First-principles data

With DFT-PBEsol, we obtain for ordered Mg₀.₆Zn₀.₄O in R3̄m, no. 166 a static εr of 15. With DFT-PBEsol, we obtain for SnHfO₄ in Pnc2, no. 30 a static εr of 17. With DFT-r2SCAN, we obtain for InMgCaNaBr₆ in R3, no. 146 a static εr of 11. Calculations on SrLiNaSiO₄ in I4̄, no. 82 (biaxial ε∥ = -3%, (001) plane) with DFT-r2SCAN yield a static εr of 9. As measured, TiO2 (rutile, P42/mnm) has a static permittivity of 100 (static). With DFT-r2SCAN, we obtain for TiO2 in C2/m a static εr of 53. Calculations on CuBC₄N₄ in P4̄3m, no. 215 (ε_[001] = -4.5%, uniaxial) with r2SCAN+D4 yield a static εr of 3. With DFT-PBEsol, we obtain for Ba₂H₂BrI in P4mm, no. 99 a static εr of 10. With DFT-PBEsol, we obtain for RbHgInF6 in P312 a static εr of 6.